At the r²SCAN level, Mg4Ag11Be (P4mm) shows a bulk modulus B0 of 89 GPa.